Calculated properties

At the PBEsol level, a neutral Al monovacancy (next to 4 P) in Ga6Al2P7As (space group P3m1) (48-site supercell, all Δμ = 0 relative to the elemental phases) shows a defect formation energy of 4.79 eV.
According to PET-MAD-S 1.6+D3(BJ) (machine-learned potential), neutral S on the Pt site in PtS2 (space group P-3m1) (S-rich limit, 27-atom supercell) (remark: doubtful: it relaxed to a cell whose proportions differ from the given one's by over 8%) has a defect formation energy of 1.11 eV.
According to PBEsol, a neutral H monovacancy in SrHBr (space group P4/nmm) (24-site supercell, all Δμ = 0 relative to the elemental phases) has a defect formation energy of 1.39 eV.
At the MACE-MPA-0 (machine-learned potential) level, a neutral Mg monovacancy (site 2 of 3) in Mg5ZnO6 (space group P2/m) (24-site supercell, all Δμ = 0 relative to the elemental phases) shows a defect formation energy of 7.10 eV.
At the r2SCAN level, a neutral S vacancy (site 2 of 3) in Zn5S3Se2 (space group Cm) (30-atom cell, from the pure elements) shows a defect formation energy of 4.18 eV.
At the PBEsol level, a neutral Ru monovacancy (next to 1 Ge, 6 Ru and 6 Si) in ordered RuGe0.25Si0.75 (space group R3) (32-site supercell, all Δμ = 0 relative to the elemental phases) shows a defect formation energy of 1.55 eV.
At the LDA level, neutral K on the Cs site in CsKO (space group F-43m) (48-site supercell, all Δμ = 0 relative to the elemental phases) shows a defect formation energy of -0.19 eV.
At the rev-vdW-DF2 level, a neutral Nb monovacancy (next to 3 S and 3 Se) in ordered NbS1.5Se0.5 (space group P3m1) (24-site supercell, all Δμ = 0 relative to the elemental phases) (remark: doubtful: it includes the strain energy of another functional's geometry) shows a defect formation energy of 4.47 eV.
According to PBE, a neutral Al monovacancy in Li2PdAl (space group F-43m) (64-site supercell, all Δμ = 0 relative to the elemental phases) (remark: doubtful: it includes the strain energy of another functional's geometry) has a defect formation energy of 0.98 eV.
At the PBE level, a neutral Ge monovacancy (site 1 of 3) in SiGe3N4O2 (space group P1) (30-site supercell, all Δμ = 0 relative to the elemental phases) (remark: doubtful: it includes the strain energy of another functional's geometry) shows a defect formation energy of 9.83 eV.
According to LDA, a neutral S monovacancy (next to 3 W) in WCrS2Se2 (space group P3m1) (24-site supercell, all Δμ = 0 relative to the elemental phases) (remark: doubtful: it includes the strain energy of another functional's geometry) has a defect formation energy of 4.04 eV.
At the PBE+D3(BJ) level, a neutral Nb monovacancy in NbMoS4 (space group P-3m1) (36-site supercell, all Δμ = 0 relative to the elemental phases) shows a defect formation energy of 6.06 eV.
At the LDA level, a neutral In monovacancy (site 1 of 4) in ordered In0.8Ga0.2As (space group Cm) (30-site supercell, all Δμ = 0 relative to the elemental phases) (remark: doubtful: it includes the strain energy of another functional's geometry) shows a defect formation energy of 3.43 eV.
At the PBE+D3(BJ) level, a neutral Sn monovacancy (next to 3 S and 3 Se) in SnSSe (space group P3m1) (36-site supercell, all Δμ = 0 relative to the elemental phases) shows a defect formation energy of 5.03 eV.
At the r2SCAN+SOC level, a neutral N interstitial in W2B (space group I4/mcm) (24-atom cell, B-rich) (remark: doubtful: it includes the strain energy of another functional's geometry) shows a defect formation energy of 2.64 eV.
At the PBE level, a neutral Nb monovacancy in ScNbSi4 (space group I4/mmm) (24-site supercell, all Δμ = 0 relative to the elemental phases) (remark: doubtful: it includes the strain energy of another functional's geometry) shows a defect formation energy of 1.90 eV.